Formula & Case & Theory & Remark & Result \\
\hline
a free-standing (110) film of 12 cation layers cut from monoclinic (P21/c) ZrO2 & bare & r2SCAN+rVV10 & the same calculation in HSE06 missed its lab check; the k-mesh can miss a band edge & ionisation energy (from the bulk band edge, mean of both faces) 6.12 eV \\
a free-standing (110) film of 8 cation layers cut from polar orthorhombic (Pca21) Hf0.5Zr0.5O2 & polar axis c, Hf and Zr in alternate planes, with 3 H2O taken up on each face per 37 Å² cell & one-shot HSE06 on r2SCAN+rVV10 orbitals and geometries & this method missed its lab check; sensitive to the arrangement of H; the k-mesh can miss a band edge & ionisation energy (from the bulk band edge, mean of both faces) 6.60 eV \\
m-HfO2 (-111) slab in vacuum (P21/c, 5 cation layers) & with 1 adsorbed HF per face in a 44 Å² surface unit cell & r2SCAN+rVV10 & the same calculation in HSE06 missed its lab check; sensitive to the arrangement of H; the k-mesh can miss a band edge & ionisation energy (from the bulk band edge, face with the higher vacuum level) 7.59 eV; ionisation energy (from the bulk band edge, face with the lower vacuum level) 6.87 eV \\